Calculated properties

Task: estimate the r2SCAN+rVV10 result for the etch step Cl2(g) → Cl (on 1 Ir) + Cl (on 3 Ir) (Cl2 breaking its Cl-Cl bond) on bare Ir(111) (1.02 nm² cell) (remark: not checked against measurements; no saddle was found).
Answer: activation barrier relative to the initial state 0.00 eV

Q: What does r2SCAN+rVV10//rev-vdW-DF2 give for the surface step NH$_3$* + O* → NH$_2$* + OH* on the (111) face of rhodium (remark: not checked against measurements; the slab's lower magnetic state isn't used)?
A: The ΔE$_r$ (each adsorbed species calculated separately) is 0.34 eV.

Task: estimate the HISS result for bismuth on the indium site in bixbyite In$_2$O$_3$ (space group Ia$\bar{3}$, No. 206) (In site with 6 O ligands, mean bond length 2.19 Å, net spin moment 0 μB when the charge is +2 and 1 μB when it is +1, metastable geometry at charge +2) (remark: the host also self-traps holes; from an extrapolated curve; such barriers missed their lab check, and real ones can be far lower).
Answer: activation barrier for capture of a hole at charge +1, Marcus model 0.27 eV

Task: estimate the transition-state theory on rev-vdW-DF2//r2SCAN+rVV10 result for the reaction C2H5S* → C2H5* + S* at a full inhibitor layer of ethanethiol (bound by EtSH → C2H5S* + ½ H2; 5.9 per nm²) on bare Mo(110) (1.54 nm² cell) (remark: r2SCAN+rVV10 missed its lab check on layers' densities and losses; the products may lie far above their lowest places).
Answer: log10 of the reverse rate constant in s⁻¹ at 250 °C 9.4

Task: estimate the scalar-relativistic r2SCAN result for an isolated Ni⁰–Lu⁰ atom pair (lowest electronic state found, interaction energy divided by the bare nuclear Coulomb repulsion) (remark: not checked against measurements).
Answer: φ(r = 0.3 Å) 0.113, φ(r = 0.35 Å) 0.0874, φ(r = 0.4 Å) 0.0671, φ(r = 0.45 Å) 0.0523, φ(r = 0.5 Å) 0.0414 and φ(r = 0.6 Å) 0.0266

Task: estimate the LAK ΔSCF on r2SCAN geometries result for an O atom (of a hydroxyl; neighbours Zn at 1.94 Å (which has 4 O), Zn at 2.14 Å (5 O), Zn at 2.16 Å (4 O); H at 0.967 Å; 0.97 Å from the defect) at interstitial H (charge +1; as a hydroxyl; nearest metals Zn at 2.5 Å, Zn at 2.6 Å, Zn at 2.6 Å, Zn at 2.9 Å and Zn at 3.0 Å) in amorphous In-Ga-Zn-O (In:Ga:Zn = 1:1:2) (remark: a learned potential made the glass; includes a lasting rearrangement of the glass; without the cell's charged background, about 0.2 eV higher per unit of positive charge).
Answer: core-electron binding energy shift ΔCEBE of O 1s from the O mean in the defect-free film 2.18 eV

Q: What does r2SCAN meta-GGA give for Hg on Zn's site in wurtzite ZnO (space group P63mc) (charge 0)?
A: The average partial charge from Bader analysis of 4 oxygen atoms 2.2 Å away from the defect center is -1.20 e, the Bader charge of one O atom 3.2 Å from the defect center is -1.27 e, the average partial charge from Bader analysis of 10 zinc atoms 3.3 Å away from the defect center is 1.27 e, the average partial charge from Bader analysis of 6 oxygen atoms 3.8 Å away from the defect center is -1.27 e and the Bader charge of one Zn atom 5.2 Å from the defect center is 1.27 e.

Task: estimate the rev-vdW-DF2 result for N/Co(0001) adlayer system with atomic N (in-plane cell area 0.85 nm²).
Answer: φ (coverage 14.1 nm⁻²) 6.66 eV, mean Bader charge per adsorbate at 14.1 per nm² -0.66 e, φ (coverage 15.3 nm⁻²) 6.82 eV, mean Bader charge per adsorbate at 15.3 per nm² -0.63 e, φ (coverage 16.5 nm⁻²) 6.98 eV and mean Bader charge per adsorbate at 16.5 per nm² -0.61 e

Task: estimate the r2SCAN on HSE06 geometries result for chlorine on the nitrogen site in w-AlN (charge +1, spin 1/2, about Cs symmetry, nucleus: Al with 4 N at 1.90 to 1.93 Å and 1 Al at 2.59 Å, 2.59 Å from the atom with the most spin, mean of 2 alike) (remark: the isotropic part lacks core polarization).
Answer: isotropic component of the aluminum-27 hyperfine interaction 6.45 MHz and ²⁷Al dipolar hyperfine coupling b (A$_∥$ = a$_{iso}$ + 2b) 9.04 MHz

Q: What does HSE06 ΔSCF on r2SCAN geometries give for a defect pair of boron on the carbon site and a fluorine interstitial defect in 4H-SiC (space group P6$_3$mc, No. 186) (4H polytype, charge 0, on the C site with 4 Si at 1.89 Å, atom: F with 1 B at 1.48 Å and 1 Si at 1.63 Å, part of the defect) (remark: such values missed their lab check, which had only other elements)?
A: The ΔE$_B$(F 1s) relative to F_C (q = +1) is -0.28 eV.

Q: What does r2SCAN ΔSCF give for a Ga atom (neighbours O at 1.87, 1.91, 2.00 and 2.09 Å; H at 1.59 Å; nearest metal Ga at 3.01 Å; 1.59 Å from the defect) at an O vacancy holding two H (charge 0; as two H on metals; the missing O was bonded to 1 In and 3 Ga; nearest metals Ga at 2.1 Å, Ga at 2.1 Å, In at 2.3 Å, Ga at 2.8 Å and In at 3.5 Å) in a-InGaO (In:Ga = 1:5) (remark: not checked against measurements; a learned potential made the glass)?
A: The core-electron binding energy shift ΔCEBE of Ga 2p from the Ga mean in the defect-free film is -0.48 eV.

Task: estimate the r2SCAN+rVV10 result for the reaction H* + H* → H2(g) (recombinative desorption) at the two atoms of one dimer (Si-H and Si-H) on otherwise clean pseudomorphic Si$_{0.5}$Ge$_{0.5}$(001)-2×1 on Si (−2.0% in-plane strain) (A = 2.36 nm² per surface cell) (remark: this method missed its lab check on barriers; one random arrangement of the alloy).
Answer: forward reaction barrier, E$_a$,fwd 2.47 eV and reverse reaction barrier relative to the adsorbed product state 0.52 eV